Q: What does DFT-HSE06 give for an adatom of Ag on free-standing monolayer phosphorene (remark: such sites, shapes and spins missed their lab check)?
A: The height of silver above the surface atomic plane of the 2D layer (charge state 0) is 1.59 angstrom, the Bader charge of the Ag atom in charge state 0 is 0.22 e, the overall spin moment when the charge is -1 is 0.0 μB, the nearest-neighbor Ag–P distance in charge state -1 is 2.48 angstrom, the height of silver above the surface atomic plane of the 2D layer (charge state -1) is 1.63 angstrom and the Bader charge of the Ag atom in charge state -1 is 0.18 e.